We ran PET-MAD-S 1.6+D3(BJ) (machine-learned potential) on ordered Cd₀.₂₅Hg₀.₇₅Se₀.₅Te₀.₅ (space group Cmm2, no. 35) and found that its shear modulus (Hill average) is 11.92 GPa, its Young's modulus (Hill average) is 32.79 GPa, its Poisson's ratio (Hill average) is 0.376, its longitudinal speed of sound in a polycrystal is 2.855 km/s, its transverse speed of sound in a polycrystal is 1.273 km/s and its elastic Debye temperature is 134.9 K.
We ran DFT-PBEsol on Y₂Co₂In (space group P4/mbm, no. 127) and found that its shear modulus (Hill average) is 40.91 GPa, its Young's modulus (Hill average) is 106.9 GPa, its elastic constant C11 is 137.7 GPa, its elastic constant C12 is 68.76 GPa, its elastic constant C13 is 74.43 GPa and its elastic constant C33 is 117.3 GPa.
We ran MACE-MPA-0 (machine-learned potential) on Ga₂AsTe (space group P6₃/mmc, no. 194) and found that its shear modulus (Hill average) is 19.56 GPa, its Young's modulus (Hill average) is 52.77 GPa, its elastic constant C11 is 88.12 GPa, its elastic constant C12 is 47.37 GPa, its elastic constant C13 is 40.89 GPa and its elastic constant C33 is 88.67 GPa.
When Mo₂CrPtN (space group P4/mmm, no. 123) is calculated with MACE-MPA-0 (machine-learned potential), the shear modulus (Hill average) is 113.2 GPa, the Young's modulus (Hill average) is 299.2 GPa, the elastic constant C11 is 539.8 GPa, the elastic constant C12 is 163.9 GPa, the elastic constant C13 is 179.5 GPa and the elastic constant C33 is 406.9 GPa.
We ran MACE-MPA-0 (machine-learned potential) on ordered Cd₀.₃₇₅Mg₀.₆₂₅S₀.₅Se₀.₅ (space group P3m1, no. 156) and found that its shear modulus (Hill average) is 15.97 GPa, its Young's modulus (Hill average) is 43.16 GPa, its elastic constant C11 is 71.66 GPa, its elastic constant C12 is 41.31 GPa, its elastic constant C13 is 32.37 GPa and its elastic constant C33 is 80.99 GPa.
We ran PET-OMat-S (machine-learned potential) on μ-Ta₇Ni₆ and found that its shear modulus (Hill average) is 88.53 GPa, its Young's modulus (Hill average) is 231.7 GPa, its elastic constant C11 is 327.5 GPa, its elastic constant C12 is 141.7 GPa, its elastic constant C13 is 133.5 GPa and its elastic constant C33 is 340.6 GPa.
We ran PET-OMat-S (machine-learned potential) on YRhP (space group I4₁md, no. 109) and found that its shear modulus (Hill average) is 34.52 GPa, its Young's modulus (Hill average) is 95.48 GPa, its elastic constant C11 is 164.6 GPa, its elastic constant C12 is 96.80 GPa, its elastic constant C13 is 132.6 GPa and its elastic constant C33 is 213.9 GPa.
We ran PET-MAD-S 1.6+D3(BJ) (machine-learned potential) on ordered Hf₀.₅Ti₀.₅S₁.₅Se₀.₅ (space group Cm, no. 8) and found that its shear modulus (Hill average) is 25.01 GPa, its Young's modulus (Hill average) is 61.80 GPa and its Poisson's ratio (Hill average) is 0.235.